Task: estimate the HSE06 (partly with r²SCAN force constants) + T-matrix and Boltzmann transport result for La on Ga's site in wurtzite GaN (space group P63mc) (neutral, averaged over directions) (remark: the same calculation in r2SCAN missed its lab check; from a small supercell, whose images affect the defect strongly).
Answer: defect concentration for a 10% reduction in lattice thermal conductivity at room temperature 2.4e+18 per cm³ and defect concentration for a 50% reduction in lattice thermal conductivity at room temperature 5.2e+19 per cm³

Task: estimate the r²SCAN+rVV10 result for the reaction [C2H2N3]* + HfCl4 → Cl* + [C2H2N3]HfCl3 at a full inhibitor layer of 1,2,4-triazole (bound by triazole + NH2* → C2H2N3* + NH3; 3.4 per nm²), less one molecule per cell, on a-Si₃N₄ with 4.3 NH₂/nm² and 4.3 NH/nm² (1.16 nm² periodic slab model) (remark: not checked against measurements; from a constrained structure, not a true saddle; its edge-sharing tetrahedra may be unusually reactive; one patch of a glass that a learned potential made; the slab has a lower form).
Answer: apparent barrier (transition state vs. separated reactants) 0.24 eV and activation energy E_a referenced to the adsorbed state 2.31 eV

Q: What does r²SCAN on HSE06 geometries give for the C–vacancy complex (C_Si–V_Si) in 4H-SiC (4H polytype, charge -2, spin 1, on the hexagonal site of Si and the quasi-cubic site of Si, about C1 symmetry, nucleus: C with 3 Si at 1.82 to 1.83 Å, 3.42 Å from the atom with the most spin) (remark: in a test radical the isotropic part was over 25% off the all-electron value)?
A: The ¹³C isotropic hyperfine parameter a_iso is 71.5 MHz and the anisotropic ¹³C HFC A_aniso (A∥ = A_iso + 2A_aniso) is 25.3 MHz.

Q: What does RPBE on rescaled r²SCAN geometries give for Cl trapped at a vacancy of Al in RhAl (space group Pm-3m) (remark: not checked against measurements; the small cell strains the interstitial, raising its energy)?
A: The log10 of the vacancy-to-host-atom ratio at which half of the chlorine is trapped at 100 °C is -55.0, the log10 of the vacancy-to-host-atom ratio at which half of the chlorine is trapped at 400 °C is -30.6 and the log10 of the vacancy-to-host-atom ratio at which half of the chlorine is trapped at 800 °C is -19.3.

Q: What does r²SCAN ΔSCF on r²SCAN+rVV10 geometries give for a C atom (bonded to 2 H and 2 C; one of 2 alike) of intact adsorbed (benzene)(1,3-cyclohexadiene)ruthenium on Ru(0001) slab with an ordered (2×2) overlayer of O adatoms in threefold hcp positions (¼ monolayer) (at a coverage of 0.99/nm²) (remark: not checked against measurements)?
A: The initial-state part of the C 1s shift (relative to C bonded to 2 H and 2 C in gaseous Ru(C6H6)(chd), after adding the adsorbate-free surface's work function) is 1.25 eV.

Q: What does rev-vdW-DF2 give for a 4-atom W cluster on α-cristobalite SiO2(101) with 4.9 F per nm² (lowest form found, unreacted with the surface) (remark: the same calculation in r2SCAN+rVV10 missed its lab check; a much lower form may have been missed; rests on an intact structure that is metastable against reacting with the surface; a cluster changed between flat and heaped in this method)?
A: The E_b = [n E_adatom/slab − E_cluster/slab − (n − 1) E_slab]/n is 4.26 eV, the per-atom energy with the bulk metal as zero is 4.25 eV, the E_b = (E_slab + n E_atom − E_cluster/slab)/n is 4.48 eV and the E_frag (2 + 2 atoms, fragments adsorbed) is 5.47 eV.

Q: What does HSE06+rVV10 on r²SCAN+rVV10 geometries give for Ir adatom on free-standing 1H-MoS₂ monolayer with a θ = 21.8° 5-7 tilt GB featuring Mo-Mo bonds (remark: not checked against measurements; assumes that the spin changes freely; leaving the opening costs more)?
A: The trans-sheet penetration energy barrier measured from the as-landed position is 0.99 eV and the through-plane migration barrier across the sheet from the deepest site is 1.13 eV.

Task: estimate the LAK on r²SCAN geometries result for an O atom (bonded to 3 Ga; 2.56 Å from the defect) at interstitial H (charge +1; as a hydroxyl; nearest metals Ga at 2.5 Å, Ga at 2.5 Å, Ga at 2.7 Å, Ga at 3.3 Å and Ga at 3.5 Å) in amorphous In-Ga oxide (In:Ga = 1:2) (remark: such values missed their lab check; a learned potential made the glass).
Answer: C_Q (e²qQ/h) of ¹⁷O 4.29 MHz

Task: estimate the ωB97M-V//ωB97X-D3(BJ) result for the gas-phase dissociation BFI2⁺ (rearranged) → BI2⁺ + F (remark: not checked against measurements).
Answer: E_diss at 0 K 4.16 eV

Q: What does ωB97M-V//PBE0-D3(BJ) give for the gas-phase reaction AlMe2(SiH3) → AlMe2 + SiH3 (remark: not checked against measurements)?
A: The enthalpy of bond dissociation at 298 K is 300.8 kJ mol⁻¹, the reaction free energy at 298 K and 1 bar is 262 kJ mol⁻¹, the reaction free energy at 500 K and 1 bar is 234 kJ mol⁻¹ and the reaction free energy at 700 K and 1 bar is 207 kJ mol⁻¹.

Q: What does DFT-r2SCAN give for Mg at the coincidence interface of Ru(0001) with β-Si3N4(0001) (substituting on the most open Ru site, one solute atom per 1.58 nm², matched at 25:3 surface cells, rotated by 30°, Si3N4 strained by 2.6% and 2.6%) (remark: not checked against measurements; an idealized interface, with no sites tried inside the Si3N4)?
A: The solute segregation energy, referenced to a substitutional site in bulk Ru (negative values favour segregation) is -1.60 eV.

Q: What does DFT-PBEsol give for substitutional Au on the Al site in B2 AlNi (remark: not checked against measurements)?
A: The principal value of the isotropic elastic dipole tensor, P (positive = expansive) is 4.7 eV.

Q: What does r²SCAN with semicore states give for an O atom (bonded to 3 Ga at 1.86 to 1.93 Å) (the highest in coupling of 3 such) in gallium zinc oxide (amorphous, 5 Ga per 1 Zn) (defect-free quenched configuration #1) (remark: such values missed their lab check; a learned potential made the glass)?
A: The C_Q (e²qQ/h) of ¹⁷O is 6.66 MHz.

Task: estimate the r²SCAN+rVV10 result for a wurtzite Al₀.₆₇Sc₀.₃₃N(0001) film sandwiched between two Pt(111) electrodes under short-circuit boundary conditions (8 cation planes thick, ordered alloy with zigzag chains of the rarer cation, fcc Pt strained to fit the film, abrupt single-domain model, with Al in place of all the outermost cations at its top interface, polarized away from the top interface, at the interface that the polarization points away from) (remark: not checked against measurements).
Answer: density of atomic contacts across the interface between film-side N and electrode-side Pt 10.9 per nm², minimum distance between N in the film and Pt in the electrode 2.12 Å, mean contact distance between the film's nitrogen and the electrode's platinum atoms 2.15 Å, density of atomic contacts across the interface between film-side Al and electrode-side Pt 25.3 per nm², minimum distance between Al in the film and Pt in the electrode 2.62 Å and mean contact distance between the film's aluminum and the electrode's platinum atoms 2.93 Å

Q: What does a collision-limit estimate on r²SCAN-D4//PBE0-D3(BJ) give for the gas-phase reaction SnMe3Cl → SnMe2Cl + Me (remark: not checked against measurements)?
A: The upper-limit estimate of log10(k_∞ / s⁻¹) at T = 200 °C is -10.2, the upper-limit estimate of log10(k_∞ / s⁻¹) at T = 300 °C is -5.1 and the upper-limit estimate of log10(k_∞ / s⁻¹) at T = 400 °C is -1.6.

Task: estimate the LAK + Boltzmann transport with a constant mean free path result for BaMo3Se3 (space group P63/m) (r2SCAN structure) (remark: not checked against measurements).
Answer: relative resistivity change in a transverse magnetic field (orbital effect, averaged over three axes, B times mean free path of 100 T nm) 2.1 %, relative resistivity change in a transverse magnetic field (orbital effect, averaged over three axes, B times mean free path of 1000 T nm) 75 %, orbital LMR at B × MFP = 100 T nm (mean of three axes) 0.84 % and orbital LMR at B × MFP = 1000 T nm (mean of three axes) 24 %